Simulation summary

Sr2SiF8 (C2/m) by SevenNet-0 (machine-learned potential) -> formation energy -3.57 eV/atom
zirconium palladium antimonide Zr2PdSb3 (P-4m2) by DFT (PBEsol) -> lowest optical phonon at the zone centre (negative if imaginary) 63.79 cm⁻¹